Computed values

SrLaAuSTe<sub>2</sub> in No. 63 by DFT (r2SCAN) -> calculated energy gap 1.09 eV
RuCo4Si5 in P4/mmm, (110) surface, 8.0 Å film by hybrid DFT (HSE06) -> calculated energy gap 0.00 eV